Calculated properties

At the HSE level, MgKP (P4/nmm) shows a calculated band-gap energy of 2.58 eV.

According to HSE, KNH₂ (P2₁/m) has a calculated band-gap energy of 3.58 eV.

At the HSE level, ZrLiCsS₃ (Cmcm) shows a calculated band-gap energy of 2.20 eV.

According to HSE, AlLuCO (P6₃mc) has a calculated band-gap energy of 2.30 eV.

At the HSE06 with spin-orbit coupling level, ordered ZrNI₀.₅Cl₀.₅ (R3̄m) shows a calculated band-gap energy of 1.11 eV.

According to HSE, Bi₃IBr (C2/m) has a calculated band-gap energy of 0.92 eV.

At the r2SCAN+rVV10 level, InTeCl (P21/c) shows a calculated band-gap energy of 2.12 eV.

According to HSE, ZnSiP2S8 (P-42m) has a calculated band-gap energy of 2.46 eV.

According to HSE, Ag₂CaO₄ (I4₁/a) has a calculated band-gap energy of 2.59 eV.

At the HSE level, K2PtCl6-type K₂SiH₆ shows a calculated band-gap energy of 3.11 eV.

At the an optimally tuned hybrid level, AlLiS₂ (I4̄2d) shows a calculated band-gap energy of 5.64 eV.

According to DD-r2SCANH with spin-orbit coupling, IrPS (P2₁3) has a calculated band-gap energy of 2.46 eV.

According to HSE, LiGeAsTe3 (P3m1) has a calculated band-gap energy of 0.90 eV.

According to r²SCAN, LuNa₃F₆ (R3) has a calculated band-gap energy of 6.40 eV.

According to HSE, KGeBrF₂ (P2₁) has a calculated band-gap energy of 4.69 eV.

According to DD-RSH-CAM, CaLiN (Pnma) has a calculated band-gap energy of 2.92 eV.